First-principles data

According to PBEsol+SOC, fluorite AmO$_{2}$ ((001)-plane biaxial strain: +2.25%, cell clamped out of plane) (remark: doubtful) has a calculated band-gap energy of 0.00 eV.

At the GW (G0W0@PBE) level, cubic BaO$_{3}$Ti [Pm-3m] ((001)-plane biaxial strain: -2.4%, cell clamped out of plane) shows a calculated band-gap energy of 3.15 eV. As measured, unstrained BaO3Ti (Pm-3m) has a band gap of 3.41 eV (thermal gap from high-temperature equilibrium conductivity (above 600 C), conductivity minimum vs PO2).